* Ni<sub>5</sub>PtZn<sub>2</sub> in P-4m2, No. 115: r2SCAN magnetic moment 0.39 μ_B/atom
* Cs<sub>2</sub>Zr<sub>27</sub>Bi<sub>18</sub>N<sub>18</sub> in C2/m, No. 12: r2SCAN magnetic moment 0.00 μ_B/atom